D019 WIr<sub>3</sub>, neutral tungsten vacancy, 24-atom host supercell
functional: r2SCAN
average nearest-neighbor outward relaxation at the defect site: -0.001 Å
maximum host-atom displacement: 0.038 Å

V3Pt4Ni (Pmmm), neutral Pt vacancy (next to 4 Ni, 4 Pt and 4 V), 32-atom cell
functional: r2SCAN
average nearest-neighbor outward relaxation at the defect site: -0.068 Å
maximum host-atom displacement: 0.098 Å

triclinic La<sub>3</sub>Al<sub>2</sub>I<sub>2</sub> (P-1, no. 2), neutral aluminum-on-iodine antisite defect (next to 5 La), 28-atom host supercell
functional: r2SCAN
average nearest-neighbor outward relaxation at the defect site: -0.156 Å
maximum host-atom displacement: 0.233 Å

hexagonal Ca<sub>2</sub>Cu<sub>2</sub>AsSb (P-6m2, no. 187), neutral copper vacancy (next to 3 As), 24-atom host supercell
functional: r2SCAN
average nearest-neighbor outward relaxation at the defect site: 0.029 Å
maximum host-atom displacement: 0.116 Å

tetragonal Nb<sub>4</sub>NiAs (P4/mcc, no. 124), neutral arsenic-on-nickel antisite defect, 24-atom host supercell
functional: r2SCAN
average nearest-neighbor outward relaxation at the defect site: 0.043 Å
maximum host-atom displacement: 0.055 Å

monoclinic BaLaAgS<sub>3</sub> (P2<sub>1</sub>/m, no. 11), neutral lanthanum vacancy, 24-atom host supercell
functional: r2SCAN
average nearest-neighbor outward relaxation at the defect site: 0.205 Å
maximum host-atom displacement: 1.216 Å

triclinic NbNi<sub>2</sub>Te<sub>2</sub>Se (P-1, no. 2), neutral selenium-on-niobium antisite defect, 36-atom host supercell
functional: r2SCAN+rVV10
average nearest-neighbor outward relaxation at the defect site: 0.085 Å
maximum host-atom displacement: 0.439 Å

NdH2O2Cl (P21/m), neutral oxygen-site vacancy (site 1 of 2), 24-atom cell
functional: PBEsol
average nearest-neighbor outward relaxation at the defect site: -1.076 Å
maximum host-atom displacement: 1.076 Å

tetragonal Pd<sub>2</sub>AuSn (P4/mmm, no. 123), neutral palladium vacancy (next to 4 Au, 4 Pd and 4 Sn), 32-atom host supercell
functional: r2SCAN
average nearest-neighbor outward relaxation at the defect site: -0.036 Å
maximum host-atom displacement: 0.069 Å

tetragonal CaMgSn<sub>6</sub> (P4/mmm, no. 123), neutral calcium vacancy, 32-atom host supercell
functional: r2SCAN
average nearest-neighbor outward relaxation at the defect site: -0.171 Å
maximum host-atom displacement: 0.188 Å

monoclinic K<sub>2</sub>IrO<sub>4</sub> (C2/m, no. 12), neutral oxygen vacancy (next to 1 Ir), 28-atom host supercell
functional: r2SCAN
average nearest-neighbor outward relaxation at the defect site: 0.338 Å
maximum host-atom displacement: 0.339 Å

NbIrNi4 (F-43m), neutral Ni-on-Ir antisite, 24-atom cell
functional: r2SCAN
average nearest-neighbor outward relaxation at the defect site: -0.008 Å
maximum host-atom displacement: 0.015 Å

Nb2TiMoC4 (I-4m2), neutral Ti-on-Nb antisite (site 2 of 2), 32-atom cell
functional: r2SCAN
average nearest-neighbor outward relaxation at the defect site: -0.026 Å
maximum host-atom displacement: 0.032 Å

Ir4Ni5 (I4/mmm), neutral Ni vacancy (next to 6 Ir and 6 Ni), 27-atom cell
functional: r2SCAN
average nearest-neighbor outward relaxation at the defect site: -0.018 Å
maximum host-atom displacement: 0.036 Å

tetragonal In<sub>2</sub>Al<sub>2</sub>AsSb<sub>3</sub> (P-4m2, no. 115), neutral aluminum vacancy, 32-atom host supercell
functional: r2SCAN
average nearest-neighbor outward relaxation at the defect site: -0.159 Å
maximum host-atom displacement: 0.305 Å

orthorhombic W<sub>2</sub>MoCo<sub>3</sub> (Pmm2, no. 25), neutral molybdenum-on-tungsten antisite defect (next to 9 Co, 1 Mo and 2 W), 36-atom host supercell
functional: r2SCAN
average nearest-neighbor outward relaxation at the defect site: 0.000 Å
maximum host-atom displacement: 0.025 Å

trigonal Li<sub>2</sub>BaCaP<sub>2</sub> (P-3m1, no. 164), neutral phosphorus vacancy, 54-atom host supercell
functional: r2SCAN
average nearest-neighbor outward relaxation at the defect site: 0.075 Å
maximum host-atom displacement: 0.167 Å

ScHfIrCo (F-43m), neutral Ir-on-Hf antisite, 32-atom cell
functional: r2SCAN
average nearest-neighbor outward relaxation at the defect site: -0.004 Å
maximum host-atom displacement: 0.104 Å

LaAg6Al6 (C2/m), neutral Ag vacancy (site 2 of 3), 26-atom cell
functional: r2SCAN
average nearest-neighbor outward relaxation at the defect site: -0.024 Å
maximum host-atom displacement: 0.057 Å

hexagonal FePdNi<sub>6</sub> (P-6m2, no. 187), neutral iron-on-nickel antisite defect (site 1 of 2), 24-atom host supercell
functional: PBEsol
average nearest-neighbor outward relaxation at the defect site: 0.001 Å
maximum host-atom displacement: 0.021 Å

rhombohedral Ga<sub>2</sub>Al<sub>5</sub>As<sub>2</sub>Sb<sub>5</sub> (R3m, no. 160), neutral gallium-on-antimony antisite defect (site 5 of 5), 42-atom host supercell
functional: r2SCAN
average nearest-neighbor outward relaxation at the defect site: -0.150 Å
maximum host-atom displacement: 0.183 Å

monoclinic Au<sub>8</sub>Cu<sub>4</sub>Bi (C2/m, no. 12), neutral bismuth-on-gold antisite defect (site 2 of 4), 26-atom host supercell
functional: r2SCAN
average nearest-neighbor outward relaxation at the defect site: 0.080 Å
maximum host-atom displacement: 0.258 Å

InAl2P3 (R3), neutral P vacancy (site 4 of 4), 48-atom cell
functional: r2SCAN
average nearest-neighbor outward relaxation at the defect site: -0.136 Å
maximum host-atom displacement: 0.834 Å

monoclinic TiMo<sub>6</sub>Co (C2/m, no. 12), neutral titanium-on-molybdenum antisite defect (next to 3 Co, 10 Mo and 1 Ti), 24-atom host supercell
functional: r2SCAN
average nearest-neighbor outward relaxation at the defect site: 0.002 Å
maximum host-atom displacement: 0.029 Å